Calculated properties

When one Cs atom on free-standing monolayer h-BN with a 21.8° tilt boundary of pentagons and heptagons, with B-B bonds is calculated with r2SCAN+rVV10 (remark: not checked against measurements), the penetration barrier from above, relative to the landing site is 9.72 eV and the Ea for penetration of the sheet from below, from the landing site is 9.88 eV.
When one Al atom on free-standing pristine monolayer h-BN is calculated with HSE06+rVV10 on r2SCAN+rVV10 geometries (remark: not checked against measurements), the energy barrier for passing through the monolayer from the landing site is 6.11 eV.
We ran RPBE on r2SCAN+rVV10 geometries on one Mn atom adsorbed on 4% biaxially tensile-strained free-standing pristine monolayer h-BN (remark: not checked against measurements; assumes that the spin changes freely) and found that its energy barrier for passing through the monolayer from the landing site is 4.95 eV.
We ran rev-vdW-DF2 on r2SCAN+rVV10 geometries on one Bi atom on substrate-free graphene with a V6 hole (one C6 ring removed) and one H attached to each of its 6 rim atoms (remark: not checked against measurements; assumes that the spin changes freely) and found that its energy barrier for passing through the monolayer from the landing site is 1.58 eV.
When one Pb atom on a free-standing pristine TaS₂ monolayer with the trigonal prismatic 1H structure is calculated with rev-vdW-DF2 (remark: not checked against measurements), the energy barrier for passing through the monolayer from the landing site is 6.40 eV.
We ran r2SCAN+rVV10 on Fe single atom on free-standing 1L 1H-MoS₂ with three S column vacancies about one ring (remark: not checked against measurements; assumes that the spin changes freely; leaving the opening costs more) and found that its energy barrier for passing through the monolayer from the landing site is 1.48 eV.
When one V atom on free-standing monolayer 1H-MoS2 with two S vacancies, one in each face and as close as they can be is calculated with rev-vdW-DF2 on r2SCAN+rVV10 geometries (remark: not checked against measurements), the energy barrier for passing through the monolayer from the landing site is 2.33 eV.
When a single lead atom on free-standing graphene with a V2(555-777) defect is calculated with HSE06+rVV10 on r2SCAN+rVV10 geometries (remark: not checked against measurements), the energy barrier for passing through the monolayer from the landing site is 8.69 eV.
When one Bi atom on a free-standing pristine MoS₂ monolayer with the trigonal prismatic 1H structure is calculated with HSE06+rVV10 on r2SCAN+rVV10 geometries (remark: not checked against measurements; assumes that the spin changes freely), the energy barrier for passing through the monolayer from the landing site is 6.92 eV.
We ran RPBE on r2SCAN+rVV10 geometries on one Ru atom on free-standing graphene with a 21.8° tilt boundary of pentagons and heptagons (remark: not checked against measurements) and found that its energy barrier for passing through the monolayer from the landing site is 3.96 eV.
When Sc single atom on suspended monolayer h-BN containing a four-atom vacancy cluster (N + 3 nearest neighbours) is calculated with HSE06+rVV10 on r2SCAN+rVV10 geometries (remark: not checked against measurements; leaving the opening costs more; this method shows no barrier at that structure), the energy barrier for passing through the monolayer from the landing site is -0.01 eV.
We ran rev-vdW-DF2 on Y adatom on a free-standing 1H-TaS₂ monolayer containing a single top-layer S vacancy (remark: not checked against measurements) and found that its penetration barrier from above, relative to the landing site is 3.38 eV and its Ea for penetration of the sheet from below, from the landing site is 3.28 eV.